{"formula": "InMoO4", "sg": "C2/m, #12", "xc": "r2SCAN+rVV10", "formation energy [eV/atom]": -2.01}
{"formula": "YCd2AuSe4", "sg": "P-3m1, #164", "xc": "DFT-r2SCAN", "formation energy [eV/atom]": -1.05}
{"formula": "K2TeSe2", "sg": "Immm, #71", "xc": "r2SCAN+rVV10", "formation energy [eV/atom]": -0.96}
{"formula": "chalcopyrite copper aluminum sulfide", "xc": "DFT-PBEsol", "formation energy [eV/atom]": -0.83}
{"formula": "PdSiSe3", "sg": "C2/m, #12", "xc": "rev-vdW-DF2", "formation energy [eV/atom]": -0.36}
{"formula": "AcHO", "sg": "P42/mmc", "xc": "r2SCAN+D4", "formation energy [eV/atom]": -2.37}
{"formula": "TlP2ON3", "sg": "Ima2, #46", "xc": "DFT-r2SCAN", "formation energy [eV/atom]": -0.80}
{"formula": "CaRuRhP2", "sg": "P4/nmm, #129", "xc": "DFT-r2SCAN", "formation energy [eV/atom]": -1.03}
{"formula": "K2SnCl2F4", "sg": "I4/mmm, #139", "xc": "DFT-r2SCAN", "formation energy [eV/atom]": -2.58}
{"formula": "Zn2PoO3Cl2", "sg": "Pna2_1, #33", "xc": "r2SCAN+rVV10", "formation energy [eV/atom]": -1.33}
{"formula": "LaLuO2I2", "sg": "P4mm, #99", "xc": "r2SCAN+D4", "formation energy [eV/atom]": -2.99}
{"formula": "NaTaO2", "sg": "P-6m2, #187", "xc": "r2SCAN+rVV10", "formation energy [eV/atom]": -2.48}